Calculated properties

DFT-r2SCAN gives CuHgFeS3 (C2) a magnetic moment of 0.00 μB per atom.